DFT results

According to HSE06, CoCl<sub>3</sub> (cobalt(III) chloride) in C2/m, no. 12 (remark: doubtful) has an orientationally averaged effective hole mass (harmonic average) of 2.039 m_e. At the HSE06 level, the (001) surface of SrMg2Rh in Cmcm (4.0 Å film) shows a density of states N(E) averaged over approximately E<sub>F</sub> ± 0.2 eV of 0.389 states/eV per atom. At the r2SCAN level, Te<sub>I</sub> in Ag1 Cu2 I4 in I-4, no. 82 (site fraction 1/20) shows a unit-cell parameter a of 6.173 Å, a unit cell dimension c of 11.87 Å, a mean distance between the dopant and its 3 nearest neighbours of 2.552 Å and a change in cell volume per atom of -0.617 %. According to PET-OMat-S (machine-learned potential), Ga3 Ir2 Pd1 in P4/mmm, no. 123 has a G<sub>H</sub> of 53.58 GPa, a Hill-averaged Young's modulus of 146.0 GPa, a C11 of 289.0 GPa, a C12 of 102.3 GPa, a C13 of 152.3 GPa and a C33 of 204.4 GPa. At the r2SCAN level, Mn substituting for Ti in CaTi2O4 in Cmcm (1 in 12) shows a ΔE<sub>sub</sub> of 1.8 eV. At the LDA level, a (100) slab of Ni1 Rb2 Sb2 (ca. 7 Å thick, in the ordered crystal's own setting, outermost Sb sites occupied by Bi) shows a CBM depth below vacuum of 2.5 eV. According to HSE06, the B4 Cr1 Ta1(11-20) surface in P6/mmm, no. 191 (9.2 Å thick layer) has a density of states N(E) averaged over approximately E<sub>F</sub> ± 0.2 eV of 0.145 states/eV per atom and a spin polarisation near the Fermi level of 41.89 %. According to SOGGA, the Au1 Ir2 La3 Mg3(10-10) surface in P-62m, no. 189 (19.6 Å thick layer) has a density of states N(E) averaged over approximately E<sub>F</sub> ± 0.2 eV of 0.649 states/eV per atom. According to LDA, Ba2 Mn1 N4 in Fmmm, no. 69 (remark: doubtful) has a density of states N(E) averaged over approximately E<sub>F</sub> ± 0.4 eV of 0.893 states/eV per atom, a spin polarisation near the Fermi level of -41.90 % and a max. atomic spin moment m<sub>s</sub> of 1.229 Bohr magnetons. At the PBEsol level, Ag6Al in I4/mmm shows a bulk modulus B<sub>0</sub> of 117 GPa. At the r2SCAN+D3(BJ)-ATM level, neutral Ga<sub>Al</sub> in Al1 As2 Ga3 Sb2 in Cmm2, no. 35 (pure-element reservoirs, 32-atom supercell) shows a ΔE<sub>f</sub> of 0.2 eV. At the HSE06 level, the Ta8 Ti1(100) surface in I4/mmm, no. 139 (4.9 Å thick layer) shows a workfunction of 3.7 eV. According to HSE06, Pt substituting for Cr in CrGa2AlO6 in R3 (1 in 4) has a calculated widest band gap in the vicinity of the Fermi level of 2.281 eV, a calculated E<sub>LUMO</sub> − E<sub>HOMO</sub> of 1.613 eV, a total magnetization of the cell of 10 Bohr magnetons and a max. atomic spin moment m<sub>s</sub> of 2.876 Bohr magnetons. At the PET-MAD-S 1.6+D3(BJ) (machine-learned potential) level, Br5 Fr2 Nb1 Se1 in I4mm, no. 107 shows a ΔH<sub>f</sub> of -1.7 eV atom⁻¹. According to TASK, neutral C<sub>i</sub> in Co1 Ir1 La1 P2 in I-4m2, no. 119 (simulation box of 25 atoms) has a density of states N(E) averaged over approximately E<sub>F</sub> ± 0.4 eV of 0.562 states/eV per atom. According to HISS, MgV<sub>2</sub>O<sub>6</sub> (magnesium metavanadate) in C2/m, no. 12 (remark: doubtful: this method may have relaxed the cell to another structure than the given one) has a calculated widest band gap in the vicinity of the Fermi level of 4.811 eV and a calculated E<sub>LUMO</sub> − E<sub>HOMO</sub> of 4.811 eV.